{"formula": "uncovered (0001) face of ruthenium", "case": "surface Ru atom (bonded to 9 Ru, and to C and Co of the adsorbate; level with the adsorbate-free surface's top heavy atom; one of 2 alike) beside reacted CoCp(CO)2 (split into C6H5CoO (on Ru) and CO (on Ru)), coverage 0.99 per nm²", "xc": "r2SCAN+rVV10", "remark": "other products may be lower", "shortest bond length Ru-Ru [Å]": 2.59, "longest bond length Ru-Ru [Å]": 2.78, "bond length Ru-C (to the adsorbate) [Å]": 2.14, "bond length Ru-Co (to the adsorbate) [Å]": 2.60}